Computed values

sapphire (Al2O3), aluminum-site sodium (Na(Al)), charge 0, spin 1, about C1 symmetry, nucleus: Na with 6 O at 2.04 to 2.24 Å, part of the defect, 2.1 Å from the atom with the most spin by PBEsol on HSE06 geometries (remark: the isotropic part lacks core polarization) -> ²³Na Fermi contact term -4.36 MHz, ²³Na axial hyperfine parameter b (with A∥ = a + 2b) -3.04 MHz
Ti3AlC(001)/amorphous HfO2/Ti3AlC(001), Hf atom (bonded to 6 O at 2.03 to 2.29 Å and 1 Al at 3.33 Å; 4.0 Å from the defect's centre; 2.8 Å into the amorphous HfO2 from the electrode's outer plane) at C on O's site (0.4 Å outside the electrode's outer plane) in a stack by r2SCAN ΔSCF (remark: atoms' shifts narrowly missed their lab check; one small model of the interface; includes a wider rearrangement of the stack; atoms move off their sites; the stack's own moments are left out; a final state screened by an electron from the metal, up to 1 eV under the poorly screened one; the oxide's binding energies are probably too high) -> ΔBE (Hf 4f, Fermi-referenced solid minus vacuum-referenced HfF4 gas) -8.72 eV
individual Cl atom on the (100) surface of Ir by RPBE (remark: the same calculation in r2SCAN+rVV10 missed its lab check on barriers) -> minimum activation energy for surface diffusion by hopping 0.266 eV
Ru (space group #194), F-H pair (F off-centre on a vacant Ru site and interstitial H), 96-site cell, pair separation 3.55 Å, no common host neighbours, F with 3 and H with 6 Ru neighbours by DFT-r2SCAN -> minimum H-Ru distance 1.91 Å
Si, fluorine–zinc defect pair (F(i)–Zn(Si)), μ_tot(q = 0) = 1 μB, μ_tot(q = -1) = 0 μB by DD-r2SCAN (remark: from an extrapolated curve; such barriers missed their lab check, and real ones can be far lower) -> classical electron capture barrier at charge 0 from the configuration coordinate diagram 0.37 eV, Eb,p (classical, CC diagram, q = -1 before capture) 0.28 eV
V2N (space group #162), vanadium-site rhenium (Re(V)), rich limits from the elemental reference phases or the onset of spontaneous vacancy formation, neglecting secondary compound phases by RPBE on r2SCAN geometries (remark: not checked against measurements) -> Re impurity formation energy in the V-rich limit, referenced to bulk Re 1.68 eV, Re impurity formation energy in the N-rich limit, referenced to bulk Re 0.41 eV
monoclinic Ga2O3, interstitial aluminum (Al(i)), charge state +3, free-carrier scattering neglected, defect concentration 1 × 10²⁰ cm⁻³ by HSE06 (partly with r2SCAN force constants) + T-matrix and Boltzmann transport (remark: the same calculation in r2SCAN missed its lab check on dopants that give free carriers; the defect's scattering is probably a little low; the longest shear waves are probably too slow) -> mode-averaged phonon-defect scattering rate at ν = 1 THz 2.9 ns⁻¹
hydroxylated wurtzite ZnO(0001) surface with 5.6 OH per nm² in bridge sites, C atom (in C10H14InO4; bonded to O and 2 C; one of 4 alike) of the adsorbed product of the step O-H* + In(acac)3 → O-In(acac)2* + Hacac, at a coverage of 0.92/nm² by PBEsol ΔSCF on r2SCAN+rVV10 geometries (remark: its lab check passed, but had no case like this; the slab has an unscreened polarization field; the slab's own field lowers the top's lines by roughly 0.2 eV against the substrate's; the product may have lower forms; less sure, as electrons probably drifted into a level that the hole pulls down) -> EB(C 1s) (adsorbate-free surface E_vac = 0, calibrated to one experimental line) 290.43 eV
layered hexagonal AlN doped with 8.33 cat% Sb, held flat, zero pressure, one Al44Sb4N48 SQS by DFT-r2SCAN (remark: not checked against measurements) -> relative energy (wurtzite phase = 0) 308.8 meV per formula unit
GaN(10-10) with one NH2 on each top Ga and one H on each top N, after adsorption of 4.1 HCl per nm², removal of one surface atom as NH3(g), A = 0.99 nm² per surface cell by rev-vdW-DF2//r2SCAN+rVV10 (remark: not checked against measurements; an upper bound) -> ΔE_removal at the most favorable site found, with any ligands drawn from the surface 0.96 eV
one Fe adatom on a diamond(111) surface whose top C atoms each carry one H by rev-vdW-DF2 (remark: the same calculation in r2SCAN+rVV10 missed its lab check on metal adatoms) -> adatom adsorption energy, E_ads = E(slab+atom) − E(slab) − E(atom) -0.245 eV
O/Al(110) at a coverage of 2.2 atoms/nm², recoil ejection of Al from the surface, 0 K, 0.90 nm² cell, Al kicked outward along the normal, 6 Al-Al and 2 Al-O bonds to the surface, 1.29 Å below the topmost atom by DFT-r2SCAN -> mean length of its Al-Al bonds to the surface before the kick 2.78 Å, mean d_Al-O to the surface prior to the kick 1.89 Å, Bader effective charge of the struck aluminum atom before momentum transfer 1.41 e, avg. Bader charge (bonded Al neighbors, pre-kick) 0.33 e, avg. Bader charge (bonded O neighbors, pre-kick) -1.77 e
α-cristobalite SiO2(101) surface with 4.9 single silanol groups per nm², band of the torsion of OH bonded to Si (one mode per cell) at the reacting site before the step Zn-O-H* + HfCl4 → Zn-O-HfCl3* + HCl (earlier: ZnMe2 binds at O-H and loses Me as CH4, then H2O replaces the grafted group's Me with OH, releasing CH4), A_cell = 1.6 nm² by DFT-PBEsol (remark: such values missed their lab check in r2SCAN+rVV10) -> harmonic vibrational frequency 1021 cm-1
wurtzite AlN (space group P63mc), Be on Al's site next to Zr on Al's site, in its lowest form at each charge by DFT-HSE06 (remark: not checked against measurements) -> lowest principal value of the force dipole tensor at defect charge q = 0 (positive when it dilates the crystal) -0.5 eV, P2 (q = 0), elastic dipole tensor eigenvalue with P1 ≤ P2 ≤ P3 (positive for expansion) 7.2 eV, maximum eigenvalue of the elastic dipole tensor Pij for q = 0 (positive = expansive) 7.7 eV
non-crystalline In–Ga–Zn oxide with [In]:[Ga]:[Zn] = 3:2:1, O atom (bonded to 3 In and 1 Ga; 3.57 Å from the defect) at an O vacancy (charge +2; the missing O was bonded to 1 In, 1 Ga and 1 Zn; nearest metals Ga at 2.1 Å, Zn at 2.1 Å, In at 2.2 Å, Ga at 3.1 Å and Ga at 3.3 Å) by LAK on r2SCAN geometries (remark: such values missed their lab check; a learned potential made the glass) -> C_Q (e²qQ/h) of ¹⁷O 2.33 MHz
MgO, native oxygen interstitial (O(i)), charge 0, D3d symmetry, atom: the defect's O, with 1 O and 3 Mg as neighbours by DFT-r2SCAN -> largest principal self-force constant with all other atoms frozen 40.1 eV/Å², middle eigenvalue of the on-site force-constant matrix with all other atoms held fixed 14.6 eV/Å², on-site IFC (softest axis, other atoms fixed) 14.5 eV/Å²
hydroxylated (001) surface of anatase TiO2 with 4.7 terminal OH groups per nm², Hf atom (bonded to 4 F, and to 3 O of the surface) of intact adsorbed HfF4, at a coverage of 0.78/nm² by r2SCAN on r2SCAN+rVV10 geometries (remark: the real surface's full reconstruction is left out) -> initial-state Bader charge of Hf (no core hole) 2.74 e, Bader charge on Hf in the core-hole state, including the charge of the hole 2.94 e, gain in QTAIM electron population of the adsorbate due to the core hole (exaggerates the charge transfer) 0.54
gaseous SiCl3I, name: trichloroiodosilane by binary-encounter-Bethe (BEB) theory on G0W0 levels//ωB97X-D3(BJ) (remark: not checked against measurements) -> Maxwellian electron-impact ionization rate coefficient at Te = 2 eV 4.2e-16 m³/s, Maxwellian electron-impact ionization rate coefficient at Te = 3 eV 3.8e-15 m³/s, Maxwellian electron-impact ionization rate coefficient at Te = 5 eV 2.6e-14 m³/s, Maxwellian electron-impact ionization rate coefficient at Te = 10 eV 1.3e-13 m³/s
an O vacancy near the interface of orthorhombic Hf0.5Zr0.5O2(100) on amorphous Al2O3, 0.8 Å into the orthorhombic Hf0.5Zr0.5O2 from interface 1, at a site bonded to 1 Al + 1 Hf + 1 Zr by TASK (remark: one site in one model; the same calculation in HSE06 missed its lab check) -> U_eff (q = +1) 0.25 eV
diffusion of the interstitial C along the coincidence interface of tetragonal MoSi2(110) with Si-terminated 3C-SiC(111), commensurate 4:9 interface supercell, rotated 0.1°, SiC strained -2%/-2.3% by DFT-PBEsol (remark: the same calculation in r2SCAN missed its lab check; an idealized interface) -> segregation energy relative to the same defect in bulk MoSi2 (negative = favourable) -4.04 eV
adsorbed Si3H8 splitting into adsorbed SiH3SiH2 and adsorbed SiH3 on the Si-terminated (10-12) facet of TaSi2, precovered with 7.9 CH3 nm⁻², lateral cell area: 1.53 nm² by r2SCAN+rVV10//rev-vdW-DF2 (remark: not checked against measurements; the surface itself rearranges; the layer rearranges into a lower form than its reference; an adsorbed state may be short-lived; it may split as it lands; the layer rearranges into a higher form than its reference, and a lower one may exist; the layer has a lower arrangement that the search missed) -> reaction energy with each species adsorbed separately -1.18 eV
hydroxylated monoclinic HfO2(-111), with 2.3 terminal OH, 2.3 bridging OH and 2.3 H2O per nm², Cl atom (bonded to Hf of the surface; accepting an H bond from O; Cl-surface Hf 2.56 Å) of reacted Si2Cl6 (split into Cl4Si2 (on O) and 2 × Cl (on Hf)), coverage 0.76 per nm² by PBEsol ΔSCF on r2SCAN+rVV10 geometries (remark: not checked against measurements; other products may be lower) -> Cl 2p3/2 BE shift (reference: Cl attached to Si in Si2Cl6 vapor) -3.70 eV
reaction AlH(CH3)2* → Al(CH3)2* + H* on Al/Sc-terminated Al3Sc(111) precovered with 2.5 (MeCp) per nm², lateral cell area: 2.03 nm² by harmonic transition-state theory on optB88-vdW//rev-vdW-DF2 (remark: the same calculation in rev-vdW-DF2 missed its lab check on clean surfaces' barriers; the surface itself rearranges; the layer rearranges into a higher form than its reference, and a lower one may exist; may include a further rebuilding of the surface) -> base-10 logarithm of the forward reaction rate constant in s⁻¹ at 200 °C 10.4, base-10 logarithm of the forward reaction rate constant in s⁻¹ at 300 °C 10.8, base-10 logarithm of the forward reaction rate constant in s⁻¹ at 400 °C 11.1, log10 of the reverse rate constant in s⁻¹ at 300 °C, per site at unit coverages 10.0, log10 of the reactive sticking probability at 300 °C, assuming no blocking by the layer 0.0
SiHCl3 adsorbed on Si-terminated CoSi2(111) precovered with 1.3 iPr-amd per nm², 1.49 nm² cell, iPr-amd: N,N'-diisopropylacetamidinate by optB88-vdW//rev-vdW-DF2 (remark: the same calculation in rev-vdW-DF2 missed its lab check on clean surfaces) -> energy of adsorption (negative = exothermic) -0.58 eV
non-crystalline In–Ga–Zn oxide with [In]:[Ga]:[Zn] = 1:4:1, O atom (bonded to 1 In and 2 Ga; 3.38 Å from the defect) at an O vacancy (charge 0; the missing O was bonded to 2 Ga and 1 Zn; nearest metals Ga at 1.5 Å, Ga at 1.6 Å, Zn at 2.7 Å, Ga at 3.0 Å and Ga at 3.5 Å) by HSE06 on r2SCAN geometries (remark: such values missed their lab check; a learned potential made the glass) -> C_Q (e²qQ/h) of ¹⁷O 5.64 MHz
gallium zinc oxide (amorphous, 5 Ga per 1 Zn), O atom (bonded to 2 Ga and 1 Zn; 2.47 Å from the defect) at an O vacancy holding one H (charge -1; as H on metal; the missing O was bonded to 2 Ga and 1 Zn; nearest metals Ga at 1.6 Å, Ga at 1.6 Å, Zn at 2.3 Å, Ga at 2.9 Å and Ga at 3.1 Å) by HSE06 on r2SCAN geometries (remark: such values missed their lab check; a learned potential made the glass; metals trap two of the electrons) -> C_Q (e²qQ/h) of ¹⁷O 5.80 MHz
SiO2/4H-SiC(11-20) structure after nitridation, Si atom (bonded to 1 H at 1.48 Å, 1 N at 1.77 Å and 2 C at 1.91 to 1.92 Å; 3.4 Å from the defect's centre; 0.7 Å into the 4H-SiC from the interface) at interstitial H (charge +1; at the interface) in a stack by DFT-HSE06 (remark: one small model of the interface) -> ground-state Si partial charge from intrinsic atomic orbitals 1.02 e
[BiBr(H2O)7]²⁺(aq), singlet complex with a dodecahedral structure by B3LYP-D4/C-PCM with 12 explicit outer waters -> mean Bi–Br bond distance 2.952 Å, mean bismuth–oxygen distance for inner-sphere water ligands 2.570 Å, no. of H-bonds donated to outer H₂O 13, number of solute–outer water hydrogen bonds with the solute as acceptor 8
gaseous POF3, name: phosphoryl fluoride by binary-encounter-Bethe (BEB) theory on G0W0 levels//ωB97X-D3(BJ) (remark: this method missed its lab check) -> maximum total electron-impact ionization cross section 6.94 Å²
reaction Zr(N(CH3)2)(Cp)* → Zr(N(CH3)2)* + (Cp)* on Al-terminated D023-ZrAl3(110) by RPBE//rev-vdW-DF2 -> reaction barrier measured from the adsorbed reactant 1.80 eV
protolytic elimination of H2 from SiH2I2 + CH3CH(CH3)OH to form SiHI2OCH(CH3)2 in the gas phase by PBE0-D3(BJ)//ωB97X-D3(BJ) (remark: the same calculation in ωB97M-V missed its lab check on activation energies) -> enthalpic barrier at 298 K from infinitely separated reactants along the singlet reaction path 96.2 kJ mol⁻¹
non-crystalline In–Ga–Zn oxide with [In]:[Ga]:[Zn] = 2:1:3, Zn atom (bonded to 4 O; to 5 O without the defect; 2.94 Å from the defect) at an O vacancy holding one H (charge -1; as H on metal; the missing O was bonded to 2 In and 2 Zn; nearest metals In at 1.4 Å, In at 2.3 Å, Zn at 2.4 Å, Zn at 3.1 Å and Zn at 3.1 Å) by HSE06 on r2SCAN geometries (remark: such values missed their lab check; a learned potential made the glass; it may ionize in a larger cell; metals trap two of the electrons, and in HSE06 such forms are almost never as stable as charge +1) -> QCC C_Q for Zn-67 -17.5 MHz